Simulation summary

When a (110)-oriented TiPd2Zn3 surface (space group #99) (6.7 Å thick) is calculated with HSE06 (remark: doubtful: it includes the strain energy of another functional's geometry), the surface formation energy is 1.2 J/m². We ran HSE06 on the (100) surface of TiV6Mn2 (space group C2/m) (13.2 Å film) (remark: doubtful: it includes the strain energy of another functional's geometry) and found that its surface formation energy is 3.4 J/m². We ran HSE06 on a (110)-oriented ZrGeO4 surface (space group #141) (4.7 Å thick) and found that its surface formation energy is 1.1 J/m². We ran r²SCAN on a (001)-oriented Rh5Pt4 surface (space group #139) (3.8 Å thick) and found that its surface formation energy is 2.4 J/m². When the (001) surface of MgIn8 (space group I4/mmm) (4.9 Å film) is calculated with BEEF-vdW, the surface formation energy is 0.4 J/m². We ran r²SCAN+D4 on the (11-20) surface of K2Hg2AsSb (space group P3m1) (4.7 Å film) and found that its surface formation energy is 0.4 J/m². We ran EAM (force field) on a (110)-oriented PtNiAl2 surface (space group #225) (10.5 Å thick) and found that its surface formation energy is 1.3 J/m². When a (100)-oriented CaCoMnGe2 surface (space group #119) (5.9 Å thick) is calculated with PBEsol, the surface formation energy is 1.6 J/m². We ran PBEsol on the (110) surface of PtCuAl (space group F-43m) (8.2 Å film) and found that its surface formation energy is 1.4 J/m². When the (100) surface of Nb3Ge2 (space group P4/mbm) (10.2 Å film) is calculated with PBEsol, the surface formation energy is 2.4 J/m². When a (11-20)-oriented MgCdTe2 surface (space group #160) (4.6 Å thick) is calculated with LDA (remark: doubtful: it includes the strain energy of another functional's geometry), the surface formation energy is 0.4 J/m². When a (11-20)-oriented NbV2C2 surface (space group #166) (10.5 Å thick) is calculated with PBEsol, the surface formation energy is 3.4 J/m². When a (001)-oriented CaZnO2 surface (space group #62) (5.3 Å thick) is calculated with TM (remark: doubtful: it includes the strain energy of another functional's geometry), the surface formation energy is 1.2 J/m². We ran PET-OMat-S (machine-learned potential) on a (100)-oriented URh2Ge2 surface (space group #129) (6.2 Å thick) (remark: not the ground state) and found that its surface formation energy is 1.3 J/m². When a (11-20)-oriented TiCuAl surface (space group #187) (8.4 Å thick) is calculated with PET-OMat-S (machine-learned potential), the surface formation energy is 1.7 J/m². We ran LDA on a (11-20)-oriented Ni3CuAl3 surface (space group #160) (5.3 Å thick) (remark: doubtful: it includes the strain energy of another functional's geometry) and found that its surface formation energy is 1.9 J/m².